hydroxylated monoclinic ZrO2(-111), with 4.5 bridging OH per nm², reaction O-H* + Ru(cymene)(chd) → O-Ru(cymene)(chd·H)* (Ru(cymene)(chd) = (1,3-cyclohexadiene)(p-cymene)ruthenium), 1.33 nm² cell | r²SCAN+rVV10 | newly formed H-C bond length in the product 1.09 Å | newly formed Ru-O bond length in the product 2.27 Å
hydroxylated hexagonal La2O3(0001) (10.0 OH/nm²), reaction O-H* + Ru(tmm)(CO)3 → O-Ru(CO)3(tmm·H)* (Ru(tmm)(CO)3 = tricarbonyl(trimethylenemethane)ruthenium), cell footprint 1.20 nm² | r²SCAN+rVV10 (remark: the slab has a lower form; the surface has many forms, and lower ones may exist) | newly formed H-C bond length in the product 1.09 Å | newly formed Ru-O bond length in the product 2.04 Å
4H-SiC(0001) slab with every top-layer silicon atom terminated by one hydrogen atom, reaction Si-H* + Ru(dmbd)(CO)3 → Si-Ru(CO)3(dmbd·H)* (Ru(dmbd)(CO)3 = tricarbonyl(2,3-dimethylbutadiene)ruthenium), cell footprint 0.98 nm² | r²SCAN+rVV10 (remark: on the hexagonally stacked one of this polytype's two terraces) | newly formed H-C bond length in the product 1.14 Å | newly formed Ru-Si bond length in the product 2.85 Å
wurtzite CoO(0001) with 5.7 bridging OH per nm² (a model of cobalt's native oxide), reaction O-H* + Mo(cht)(CO)3 → O-Mo(CO)3(cht·H)* (Mo(cht)(CO)3 = tricarbonyl(cycloheptatriene)molybdenum), 1.40 nm² cell | r²SCAN+rVV10 | newly formed H-C bond length in the product 1.11 Å | newly formed Mo-O bond length in the product 1.99 Å
non-crystalline SiO2 with 4.1 surface OH groups per square nanometer, reaction O-H* + Ir(MeCp)(chd) → O-Ir(MeCp)(chd·H)* (Ir(MeCp)(chd) = (1,3-cyclohexadiene)(methylcyclopentadienyl)iridium), cell footprint 1.45 nm² | r²SCAN+rVV10 (remark: one patch of a glass that a learned potential made; the slab has a lower form) | newly formed H-C bond length in the product 1.09 Å | newly formed Ir-O bond length in the product 2.11 Å